amorphous 2:1:1 indium-gallium-zinc oxide, 12 O atoms (those within 4 Å of the defect) at an O vacancy holding one H (charge -1; as H on metal; the missing O was bonded to 2 In and 2 Zn; nearest metals Zn at 1.5 Å, Zn at 2.1 Å, In at 2.5 Å, In at 2.5 Å and In at 2.9 Å)
functional: r2SCAN
remark: not checked against measurements; a learned potential made the glass; it may ionize in a larger cell; metals trap two of the electrons, and in HSE06 such forms are almost never as stable as charge +1; includes a lasting rearrangement of the glass; without the cell's charged background, about 0.2 eV higher per unit of positive charge
average initial-state O 1s core-level binding energy shift relative to the same atoms in the defect-free structure: 0.06 eV

amorphous InGaZnO4, 12 non-hydroxyl O atoms (those within 4 Å of the defect) at interstitial H (charge +1; as a hydroxyl; nearest metals In at 2.3 Å, Ga at 2.4 Å, In at 2.5 Å, Ga at 2.6 Å and Ga at 2.9 Å)
functional: r2SCAN
remark: not checked against measurements; a learned potential made the glass; without the cell's charged background, about 0.2 eV higher per unit of positive charge
average initial-state O 1s core-level binding energy shift relative to the same atoms in the defect-free structure: 0.13 eV

amorphous 3:1:2 indium-gallium-zinc oxide, 96 O atoms, quenched sample no. 5, free of defects
functional: r2SCAN
remark: not checked against measurements; a learned potential made the glass
initial-state ΔBE(O 1s), avg. of the 11 atoms bonded to 2 In + 1 Ga vs. avg. of all O: -0.02 eV
average initial-state O 1s binding energy shift of the 7 atoms coordinated by 2 In, 1 Ga and 1 Zn relative to the overall O average: 0.15 eV
initial-state ΔBE(O 1s), avg. of the 7 atoms bonded to 2 In + 1 Zn vs. avg. of all O: -0.16 eV
initial-state ΔBE(O 1s), avg. of the 11 atoms bonded to 2 In + 2 Zn vs. avg. of all O: 0.08 eV
average initial-state O 1s binding energy shift of the 8 atoms coordinated by 3 In, relative to the average over all O atoms: -0.29 eV
initial-state ΔBE(O 1s), avg. of the 4 atoms bonded to 3 In + 1 Ga vs. avg. of all O: 0.40 eV

amorphous 2:1:2 indium-gallium-zinc oxide, 11 non-hydroxyl O atoms (those within 4 Å of the defect) at interstitial H (charge -1; as a hydroxyl; nearest metals Zn at 2.4 Å, Ga at 2.5 Å, Ga at 2.6 Å, In at 2.8 Å and Ga at 2.8 Å)
functional: r2SCAN
remark: not checked against measurements; a learned potential made the glass; the structure isn't a minimum in HSE06; it may ionize in a larger cell; metals trap two of the electrons, and in HSE06 such forms are almost never as stable as charge +1; includes a lasting rearrangement of the glass; without the cell's charged background, about 0.2 eV higher per unit of positive charge
average initial-state O 1s core-level binding energy shift relative to the same atoms in the defect-free structure: 0.03 eV

amorphous 5:1:3 indium-gallium-zinc oxide, 96 O atoms, quenched sample no. 4, free of defects
functional: r2SCAN
remark: not checked against measurements; a learned potential made the glass
initial-state ΔBE(O 1s), avg. of the 21 atoms bonded to 3 In + 1 Zn vs. avg. of all O: 0.06 eV
average initial-state O 1s binding energy shift of the 9 atoms coordinated by 4 In, relative to the average over all O atoms: -0.21 eV
average initial-state O 1s binding energy shift of the 3 atoms coordinated by 1 In, 1 Ga and 1 Zn relative to the overall O average: 0.15 eV
average initial-state O 1s binding energy shift of the 6 atoms coordinated by 1 In, 1 Ga and 2 Zn relative to the overall O average: 0.46 eV

(0001) GaN capped with Al2SiO5, model's 24 O atoms bonded to two Al and one Si in the amorphous Al2SiO5 in a stack
functional: PBEsol on HSE06 geometries
remark: atoms' shifts narrowly missed their lab check; one small model of the interface
mean initial-state O 1s core-level shift (CLS), referenced to the average BE inside the a-Al2SiO5: 0.42 eV
min ΔEB(O 1s, initial state) relative to the amorphous Al2SiO5 interior mean: -0.31 eV
highest O 1s core-level BE shift excluding final-state effects, referenced to the mean line inside the amorphous Al2SiO5: 0.97 eV

amorphous Ga-Zn oxide (Ga:Zn = 1:5), 11 non-hydroxyl O atoms (those within 4 Å of the defect) at interstitial H (charge +1; as a hydroxyl; nearest metals Zn at 2.4 Å, Zn at 2.5 Å, Zn at 2.5 Å, Zn at 2.6 Å and Zn at 2.6 Å)
functional: r2SCAN
remark: not checked against measurements; a learned potential made the glass; without the cell's charged background, about 0.2 eV higher per unit of positive charge
average initial-state O 1s core-level binding energy shift relative to the same atoms in the defect-free structure: 0.11 eV

amorphous Ga-Zn-O with Ga:Zn = 5:1, 12 O atoms (those within 4 Å of the defect) at an O vacancy (charge 0; the missing O was bonded to 2 Ga and 1 Zn; nearest metals Ga at 1.6 Å, Ga at 1.8 Å, Zn at 2.5 Å, Ga at 3.0 Å and Ga at 3.3 Å)
functional: r2SCAN
remark: not checked against measurements; a learned potential made the glass
average initial-state O 1s core-level binding energy shift relative to the same atoms in the defect-free structure: -0.05 eV

amorphous 4:2:3 indium-gallium-zinc oxide, 12 O atoms (those within 4 Å of the defect) at an O vacancy (charge +2; the missing O was bonded to 2 In and 1 Ga; nearest metals In at 2.3 Å, In at 2.3 Å, Ga at 2.4 Å, Zn at 2.6 Å and Zn at 3.4 Å)
functional: r2SCAN
remark: not checked against measurements; a learned potential made the glass; without the cell's charged background, about 0.2 eV higher per unit of positive charge
average initial-state O 1s core-level binding energy shift relative to the same atoms in the defect-free structure: 0.21 eV

amorphous In-Ga-Zn oxide (In:Ga:Zn = 3:2:1), 13 O atoms (those within 4 Å of the defect) at an O vacancy holding one H (charge -1; as H on metal; the missing O was bonded to 3 In and 1 Ga; nearest metals Ga at 2.0 Å, In at 2.3 Å, In at 2.3 Å, In at 2.8 Å and Zn at 3.5 Å)
functional: r2SCAN
remark: not checked against measurements; a learned potential made the glass; it may ionize in a larger cell; metals trap two of the electrons, and in HSE06 such forms are almost never as stable as charge +1; includes a lasting rearrangement of the glass; without the cell's charged background, about 0.2 eV higher per unit of positive charge
average initial-state O 1s core-level binding energy shift relative to the same atoms in the defect-free structure: -0.02 eV

amorphous 3:1:1 indium-gallium-zinc oxide, 20 O atoms (those within 4 Å of the defect) at an O vacancy holding one H (charge -1; as H on metal; the missing O was bonded to 2 In and 1 Zn; nearest metals Ga at 1.1 Å, Zn at 1.8 Å, Zn at 2.0 Å, In at 3.3 Å and Zn at 3.4 Å)
functional: r2SCAN
remark: not checked against measurements; a learned potential made the glass; it may ionize in a larger cell; metals trap two of the electrons, and in HSE06 such forms are almost never as stable as charge +1; without the cell's charged background, about 0.2 eV higher per unit of positive charge
average initial-state O 1s core-level binding energy shift relative to the same atoms in the defect-free structure: -0.09 eV

amorphous In-Ga-O with In:Ga = 1:2, 14 non-hydroxyl O atoms (those within 4 Å of the defect) at interstitial H (charge +1; as a hydroxyl; nearest metals Ga at 2.4 Å, Ga at 2.4 Å, Ga at 2.7 Å, Ga at 2.8 Å and Ga at 3.0 Å)
functional: r2SCAN
remark: not checked against measurements; a learned potential made the glass; includes a lasting rearrangement of the glass; without the cell's charged background, about 0.2 eV higher per unit of positive charge
average initial-state O 1s core-level binding energy shift relative to the same atoms in the defect-free structure: -0.01 eV